Simulation summary

At the transition-state theory on r2SCAN+rVV10 level, the reaction N-H* + HfCl4 → N-HfCl3* + HCl at a full inhibitor layer of CF3COOH (bound by CF3COOH + NH2* → C2O2F3* + NH3; 3.4 per nm²), less one molecule per cell, on a-Si3N4 with 4.3 NH2/nm² and 4.3 NH/nm² (1.16 nm² cell, gas at 10 Pa) (remark: not checked against measurements; its edge-sharing tetrahedra may be unusually reactive; one patch of a glass that a learned potential made; the slab has a lower form; with estimated vibrations) shows a log10 of the desorption rate constant of the gaseous product in s⁻¹ at 250 °C of 12.5 and a log10 of the reactive sticking coefficient at 250 °C of -3.5.
At the transition-state theory on HSE06-D3(BJ)//r2SCAN+rVV10 level, the reaction O-H* + Ge2H6 → O-GeH2(GeH3)* + H2 on methylated amorphous SiO2 as a model for SiOCH, with 2.8 Si–CH3 nm⁻² and 1.4 OH nm⁻² (1.45 nm² cell, gas at 10 Pa) (remark: not checked against measurements; one patch of a glass that a learned potential made; the slab may have a lower form) shows a log10 of the desorption rate constant of the gaseous product in s⁻¹ at 250 °C of 12.9.